{"compound": "Fr₄ZnAs₂", "space_group": "R-3m, #166", "method": "DFT-HSE06", "volumetric mass density [g/cm³]": 5.394, "mean nearest-neighbor separation [Å]": 3.148, "lattice parameter a [Å]": 6.414, "length of lattice vector c [Å]": 28.71, "mean nearest-neighbour (NN) separation for arsenic [Å]": 2.317}